O vacancy with added N near the amorphous SiO2/amorphous InGaZnO4 interface, z = 2.2 Å into amorphous InGaZnO4, with z = 0 at interface 1 by HSE06 (remark: one site in one model; the glass itself may hold the carrier; includes a wider rearrangement of the stack; this method missed its lab check) => (+2/-1) charge transition level above the VBM of amorphous InGaZnO4 1.88 eV
O vacancy with added S near the amorphous Al2O3/amorphous InGaZnO4 interface, z = 2.0 Å into amorphous Al2O3, with z = 0 at interface 1 by HSE06 (remark: one site in one model; this method missed its lab check) => (+2/0) charge transition level above the VBM of amorphous InGaZnO4 2.14 eV